Simulation summary

formula	space group	case	theory	remark	isotropic ¹³C hyperfine coupling constant [MHz]	anisotropic ¹³C HFC A_aniso (A∥ = A_iso + 2A_aniso) [MHz]	atomic spin population (Voronoi partitioning) [electrons]
C	Fd-3m	Li on C's site, charge -1, spin 1, about Cs symmetry, nucleus: C with 3 C at 1.47 to 1.49 Å and 1 Li at 1.68 Å, 2.85 Å from the atom with the most spin	PBEsol on HSE06 geometries	-	14.3	10.0	0.163
4H-silicon carbide	-	calcium substitutional on silicon, 4H polytype, charge +1, spin 3/2, on the quasi-cubic site of Si, about Cs symmetry, nucleus: C with 3 Si at 1.83 to 1.85 Å and 1 Ca at 2.24 Å, 3.65 Å from the atom with the most spin, mean of 2 alike	PBEsol on HSE06 geometries	a state with opposed spins is lower; the ground state is unsure	9.05	11.9	0.375